monoclinic HfO2 (space group P21/c), C on O's site next to Nb on Hf's site, charge 0, spin 1/2, on the O site with 4 Hf at a mean 2.20 Å, about C1 symmetry, nucleus: O with 1 Nb at 2.03 Å and 2 Hf at 2.08 to 2.13 Å, 2.73 Å from the atom with the most spin by r²SCAN on HSE06 geometries (remark: this charge is never the stable one) => ¹⁷O C_Q -1.57 MHz, N↑ − N↓ in the atom's Voronoi cell 0.017 electrons